formula  system  theory  remark  log10 of the fractional coverage of physisorbed or chemisorbed intact molecules in equilibrium with the gas at 250 °C, not counting reactions
clean Ru(0001)  tetrakis(dimethylamido)titanium adsorbed on a full inhibitor layer of acetylacetone (enol) (bound by Hacac → C5H7O2* + ½ H2; 2.5 per nm²), 1.57 nm² periodic slab, gas held at 10 Pa  transition-state theory on rev-vdW-DF2//r²SCAN+rVV10  not checked against measurements; with estimated vibrations  -8.2
amorphous Al2O3 with 7.2 OH per nm²  tetrakis(dimethylamido)hafnium adsorbed on a full inhibitor layer of acetylacetone (enol) (bound by Hacac + OH* → C5H7O2* + H2O; 3.6 per nm²), 1.11 nm² cell, gas at 10 Pa  transition-state theory on rev-vdW-DF2//r²SCAN+rVV10  not checked against measurements; one patch of a glass that a learned potential made; the slab has a lower form; with estimated vibrations  -13.8
clean Mo(110)  butylamine adsorbed, 1.12 nm² periodic slab, gas held at 10 Pa  transition-state theory on r²SCAN+rVV10  -  0.0
bare TiN(100)  tricarbonyl(trimethylenemethane)ruthenium adsorbed on a full inhibitor layer of N,N-dimethylaniline (bound by PhNMe2 → C8H10N* + ½ H2; 2.2 per nm²), less one molecule per cell,, 1.78 nm² cell, gas at 10 Pa  transition-state theory on optB88-vdW//r²SCAN+rVV10  not checked against measurements; its electronic state is in doubt; with estimated vibrations  -4.2